Calculated properties

* WCl$_{5}$⁻ formation through loss of neutral C$_{2}$H$_{4}$ in DEA to gaseous WCl$_{5}$(C$_{2}$H$_{4}$): ωB97M-V//ωB97X-D3(BJ) (remark: not checked against measurements; far from the other functionals) reaction threshold energy from thermochemistry at 0 K -3.24 eV
* amorphous SiO$_{2}$ surface bearing 4.1 OH groups per nm², reaction [C2F3O2]* + Mo(CO)6 → [C2F3O2]Mo(CO)5* + CO at a full inhibitor layer of CF3COOH (bound by CF3COOH + OH* → C2O2F3* + H2O; 3.4 per nm²), less one molecule per cell,, lateral cell area 1.45 nm², under 10 Pa of gas: transition-state theory on HSE06-D3(BJ)//r²SCAN+rVV10 (remark: not checked against measurements; an unconfirmed saddle; one patch of a glass that a learned potential made; the slab has a lower form; with estimated vibrations) log10[k(250 °C)/s⁻¹] for the adsorbed precursor state reacting -1.1
* freestanding anatase (I41/amd) TiO$_{2}$ (100) slab with 8 cation layers, clean film held at +2% biaxial lattice strain: PBEsol on r²SCAN+rVV10 geometries (remark: not checked against measurements) γ$_{surf}$ (mean of both faces, relative to the equally strained crystal) 0.73 J m-2, absolute value of the vacuum-level discontinuity across the film 0.00 eV
* a single Ru adatom on W(110), with half a layer of O in threefold hollows (2×1): RPBE (remark: the same calculation in r2SCAN+rVV10 missed its lab check on metal adatoms; the adatom is metastable, as it's lower once it enters or rearranges the surface) energy of adsorption from the free atom (negative for stable adsorption) -4.427 eV
* Si2ON2 (Cmc21), Hf on Si's site, with the pure elements as reservoirs: rev-vdW-DF2 with HSE06 band edges (remark: not converged with the cell's size; not checked against measurements) ΔH$_{f}$ (E$_{F}$ = E$_{VBM}$ + E$_{g}$/2) 0.35 eV, ground-state defect charge for E$_{F}$ − E$_{V}$ = E$_{g}$/2 0.00 e
* amorphous mixed oxide of indium, gallium and zinc in the atomic proportions 1:3:2, O atom (bonded to 2 In, 1 Ga and 1 Zn; 3.29 Å from the defect) at an O vacancy holding one H (charge -1; as H on metal; the missing O was bonded to 2 In, 1 Ga and 1 Zn; nearest metals Ga at 1.8 Å, In at 1.9 Å, Zn at 2.6 Å, In at 3.0 Å and Ga at 3.6 Å): DFT (r2SCAN) (remark: not checked against measurements; a learned potential made the glass; it may ionize in a larger cell; metals trap two of the electrons, and in HSE06 such forms are almost never as stable as charge +1; without the cell's charged background, about 0.2 eV higher per unit of positive charge; with the core hole its sign may differ) initial-state chemical shift of the O 1s binding energy from its mean in the defect-free film 0.09 eV, initial-state O 1s core-level binding energy shift relative to the same atom in the defect-free structure -0.17 eV
* aluminum nitride, nitrogen self-interstitial (N$_{\mathrm{i}}$), charge +2, spin 1/2, about C1 symmetry, nucleus: N with 4 Al at 1.82 to 1.91 Å, 3.64 Å from the atom with the most spin: hybrid DFT (HSE06) ¹⁴N isotropic hyperfine coupling constant 5.06 MHz, b(¹⁴N) in A∥ = a + 2b 1.53 MHz, ¹⁴N quadrupole coupling constant e²qQ/h -0.45 MHz, η$_{Q}$ 0.53, net unpaired spin inside the atomic Voronoi polyhedron 0.026 electrons, l = 0 projected spin population in the atom's PAW sphere 0.002 electrons
* dimerized (100) surface of Si$_{0.5}$Ge$_{0.5}$ with (2×1) periodicity and one hydrogen atom adsorbed on each dimer atom, C atom (in C4H9O; bonded to 3 H and C) of reacted butanal (turned into C4H9O (with H from the slab, on Si)), surface coverage 0.82 nm⁻²: r²SCAN on r²SCAN+rVV10 geometries (remark: one random arrangement of the alloy; other products may be lower) net Bader charge of the carbon atom in the ground state 0.09 e, Q$_{Bader}$ of C (final state, incl. core-hole charge) -1.08 e, Bader electrons gained by the adsorbate upon core-hole creation (overestimates the charge transfer) 0.08
* gas-phase dissociation PH2Me → PHMe + H: r²SCAN-D4//ωB97X-D3(BJ) (remark: not checked against measurements) 0 K bond dissociation energy 3.28 eV
* amorphous InGaZnO$_{4}$ with a low mass density of 4.75 g cm⁻³, O atom (bonded to 2 In and 1 Zn at 1.99 to 2.09 Å), non-defective cell, melt-quench realization 7: r²SCAN with semicore states (remark: such values missed their lab check; a learned potential made the glass) ¹⁷O C_Q 4.72 MHz
* isolated system of one neutral nitrogen atom and one neutral osmium atom, energies in the center-of-mass system, collision at zero impact parameter, lowest state found: scalar-relativistic PBE0 (remark: not checked against measurements; lacks spin-orbit coupling, which matters here) closest-approach distance at 1 eV 1.284 Å, closest-approach distance at 3 eV 1.250 Å, closest-approach distance at 10 eV 1.166 Å, closest-approach distance at 30 eV 1.035 Å, closest-approach distance at 100 eV 0.847 Å
* isolated system of one neutral beryllium atom and one neutral molybdenum atom, lowest-lying state found, classical elastic scattering, repulsive part of the interaction, vs. relative kinetic energy: scalar-relativistic LDA (remark: not checked against measurements) momentum-transfer cross section at 100 eV 2.17 Å², momentum-transfer cross section at 300 eV 1.19 Å², momentum-transfer cross section at 1000 eV 0.530 Å², momentum-transfer cross section at 3000 eV 0.216 Å²
* 5-layer WSe$_{2}$ with AbA CaC AcA CaC AbA stacking, stacking notation starts at the bottom, capitals mark anions: optB86b-vdW (remark: not checked against measurements) calculated band gap 1.06 eV
* gas-phase dissociative ionization e⁻ + HfCp2(OMe) → HfCp2⁺ + OCH3 + 2 e⁻: ωB97M-V//ωB97X-D3(BJ) (remark: not checked against measurements) reaction threshold energy from thermochemistry at 0 K 10.29 eV
* SiO$_{2}$ on 4H-SiC(0001) and (000-1), C atom (bonded to 2 C at 1.41 Å with an angle of 141°; 2.6 Å from the defect's centre; 2.8 Å into the 4H-SiC from the interface at the Si face (0001) of 4H-SiC) at a C vacancy with 3 N in place of 3 Si beside it (charge +3; 3.7 Å into the 4H-SiC from the interface at the Si face (0001) of 4H-SiC) in a stack: hybrid DFT (HSE06) (remark: one small model of the interface; includes a wider rearrangement of the stack; atoms move off their sites) q$_{IAO}$(C) in the ground state 0.10 e
* ordered Ga$_{0.125}$Al$_{0.875}$N (Cm), silicon interstitial (Si$_{\mathrm{i}}$), ordered phase of the alloy: DD-RSH-CAM (remark: a lower state may be missing; this method missed its lab check) (2+/4+) level relative to the valence band maximum 2.84 eV, (2+/4+) level's depth below the conduction band minimum 3.15 eV, (0/2+) level relative to the valence band maximum 4.07 eV, (0/2+) level's depth below the conduction band minimum 1.92 eV, (−/0) level relative to the valence band maximum 4.61 eV, (−/0) level's depth below the conduction band minimum 1.37 eV